DFT results

When Ta on Cd's site in zinc-blende CdTe [F-43m] is calculated with r2SCAN+rVV10 (remark: the spin is unsure), the number of unpaired electrons (q = +3) is 0.0, the number of unpaired electrons (q = +2) is 1, the number of unpaired electrons (q = +1) is 2, the local magnetic moment on the Ta atom in charge state +2, within its PAW sphere is 0.68 μ_B and the local magnetic moment on the Ta atom in charge state +1, within its PAW sphere is 1.28 μ_B.
When Ni replacing Bi in rhombohedral dibismuth tritelluride [R-3m, rhombohedral] is calculated with r2SCAN+rVV10, the number of unpaired electrons (q = +1) is 0.0, the number of unpaired electrons (q = 0) is 1, the number of unpaired electrons (q = -1) is 2, the local magnetic moment on the Ni atom in charge state 0, within its PAW sphere is 0.80 μ_B and the local magnetic moment on the Ni atom in charge state -1, within its PAW sphere is 1.28 μ_B.
We ran r²SCAN on Cd replacing Si in hafnium(IV) silicate (HfSiO4) [I41/amd, tetragonal] and found that its number of unpaired electrons (q = +2) is 0.0, its number of unpaired electrons (q = +1) is 1, its number of unpaired electrons (q = -1) is 1, its number of unpaired electrons (q = -2) is 0.0, its number of unpaired electrons (q = -4) is 0.0 and its local magnetic moment on the Cd atom in charge state +1, within its PAW sphere is 0.00 μ_B.
When Ce replacing Y in Al3YN4 [Cm, monoclinic] (an ordered alloy) is calculated with r²SCAN, the number of unpaired electrons (q = +1) is 0.0, the number of unpaired electrons (q = 0) is 1 and the local magnetic moment on the Ce atom in charge state 0, within its PAW sphere is 0.75 μ_B.